| Compound | Space group | Functional | Remark | Formation energy [eV/atom] | lab value |
|---|---|---|---|---|---|
| ordered Si0.5Ge0.125Sn0.375 | P2, no. 3 | PET-OMat-S (machine-learned potential) | - | 0.14 | - |
| I6NaSn2Tl | P4/mmm, no. 123 | DFT (PBEsol) | - | -0.68 | - |
| Al2CuRh | P4mm, no. 99 | BLYP | - | -0.52 | - |
| MnO4Ti | Cmmm, no. 65 | DFT-LDA | not the ground state | -2.69 | - |
| BiNaO6TiZr | Cm, no. 8 | MACE-MPA-0 (machine-learned potential) | - | -2.59 | - |
| AlSb3Sc2 | P-6m2, no. 187 | DFT (PBE) | - | -0.52 | - |
| CdH2O4Ti | Pm, no. 6 | DFT (PBEsol) | - | -1.88 | - |
| Ag4Cd2MgSn | R-3m, no. 166 | PET-OMAD-S (machine-learned potential) | - | -0.08 | - |
| InTe4V | P-6m2, no. 187 | vdW-DF-cx | doubtful: it includes the strain energy of another functional's geometry | -0.08 | - |
| HfNbC2 | P-6m2 | DFT (PBE) | - | -0.60 | - |
| HgTe | F-43m, no. 216 | DFT (PBE) | - | -0.20 | formation enthalpy = -33.9 kJ/mol (298 K) |
| ordered Ba0.5Ca0.5Sb2 | Pm, no. 6 | PET-OMAD-S (machine-learned potential) | - | -0.70 | - |
| OSn | Cmce, no. 64 | DFT-LDA | doubtful: it includes the strain energy of another functional's geometry | -1.23 | OSn (P4/nmm): formation enthalpy = -280.7 kJ/mol (298 K) |
| Pb3SeTe2 | P3m1, no. 156 | vdW-DF-cx | doubtful: it includes the strain energy of another functional's geometry | -0.22 | - |
| ZrTiWSi6 | P2 | DFT (PBEsol) | - | -0.57 | - |
| ordered W0.25Mo0.75O2 | P2/m, no. 10 | revTPSS | doubtful: it includes the strain energy of another functional's geometry | -1.79 | - |